crystal  case  method  remark  result
dimerized (100) face of Si₀.₅Ge₀.₅ (2×1 reconstruction, every dimer atom singly H-terminated)  inhibitor layer of aniline (bound by aniline → C6H6N* + H*, opening a bond of the surface), surface cell area 1.22 nm²  rev-vdW-DF2//r2SCAN+rVV10  r2SCAN+rVV10 missed its lab check on layers' densities and losses; this layer may not form  full-layer coverage, until sites run out or further molecules gain over 0.5 eV less than the first 3.3 molecules per nm²
4H-SiC(0001) with all other sites capped by H  reaction SiCl2(g) + CH3* → CH2(SiHCl2)* (insertion in a surface bond) at a surface Si atom, H* on an Si next to the site, 0.98 nm² cell  r2SCAN+rVV10  not checked against measurements  Ea from the adsorbed state 1.89 eV; energy of the transition state above the separated reactants 1.52 eV; ΔE‡_rev 3.17 eV; overall reaction barrier, maximum energy rise from any state to a subsequent state 1.89 eV
Ir(CH2CHCH2)(CO) adsorbed on Ir(211)  -  rev-vdW-DF2  -  nearest-neighbour distance from adsorbate Ir to surface Ir 2.67 Å; shortest interfacial C–Ir bond, adsorbate C to surface Ir 2.10 Å; adsorbate C–C bond length 1.48 Å; longest iridium-carbon bond length in the adsorbate 2.14 Å; internal C-O bond length of the adsorbate 1.16 Å
Si  In–vacancy complex (In_Si–V_Si), charge -1, spin 1, about D3d symmetry, nucleus: In with 6 Si at 2.83 to 2.85 Å, part of the defect, 2.83 Å from the atom with the most spin  HSE06  the isotropic part lacks core polarization  principal ¹¹⁵In hyperfine coupling constant of smallest magnitude -367 MHz; principal ¹¹⁵In hyperfine coupling constant of intermediate magnitude -377 MHz; largest-magnitude principal value of the ¹¹⁵In hyperfine tensor -377 MHz
cyclo[C(C(CH)(CH₃))CCHC(CH₃)(O)CHCH]* + O* → cyclo[C(C(C)(CH₃))CCHC(CH₃)(O)CHCH]* + OH* on Ru(101̄1)  -  harmonic transition-state theory on optB88-vdW//rev-vdW-DF2  the same calculation in rev-vdW-DF2 missed its lab check on barriers  log10 of the forward rate constant in s⁻¹ at 200 °C, per site at unit coverages -4.7; log10 of the forward rate constant in s⁻¹ at 300 °C, per site at unit coverages -1.5; log10 of the forward rate constant in s⁻¹ at 400 °C, per site at unit coverages 0.7; log10 of the reverse rate constant in s⁻¹ at 300 °C, per site at unit coverages 1.8
neutral Si atom interacting with a neutral Te atom in vacuum  collision treated classically, repulsive wall only, lowest state found, as a function of relative translational energy  scalar-relativistic PBE0  not checked against measurements  momentum-transfer cross section at 100 eV 4.16 Å²; momentum-transfer cross section at 300 eV 2.45 Å²; momentum-transfer cross section at 1000 eV 1.26 Å²; momentum-transfer cross section at 3000 eV 0.597 Å²
decomposition of surface-bound N₂ to 2 surface-bound nitrogen atoms on Rh(111) already carrying 9.9 O per nm²  supercell area of 1.01 nm²  harmonic transition-state theory on rev-vdW-DF2  this method missed its lab check on clean surfaces' barriers; the barrier may be too high, as the path starts above the reactants' lowest state; the layer rearranges into a higher form than its reference, and a lower one may exist; the search may have missed a lower arrangement of the layer  log10 kf(200 °C) in s⁻¹ -30.3; log10 kf(300 °C) in s⁻¹ -23.4; log10 kf(400 °C) in s⁻¹ -18.6; log10(reaction probability per collision from the gas) at 300 °C, site blocking by the layer ignored -35.5
Mn-for-Al substitution at the metastable Σ5 (310)[001] STGB of θ-CuAl₂  solute concentration at the boundary of 1 atom/0.91 nm²  PBEsol  not checked against measurements  Rice-Wang change in work of separation per solute atom, solute at its most stable site on either fracture surface (negative if embrittling) 0.34 eV